Simulation summary

Calculations on near-interface Sn_Ga with added F in a-SiO₂/a-InGaZnO₄ (model 2) (d_int = 2.5 Å (in a-InGaZnO₄, from interface #1)) with DFT (r2SCAN) (remark: one site in one model; one charge is only metastable; includes a wider rearrangement of the stack; the same calculation in HSE06 missed its lab check) yield a Fermi level above the amorphous InGaZnO₄ VBM at which charge states +1 and 0 have equal formation energy of -2.67 eV.